{"formula": "NdCoSi4 (neodymium cobalt silicide)", "sg": "Cmmm, no. 65", "xc": "GGA-PBE", "formation energy [eV per atom]": -0.18}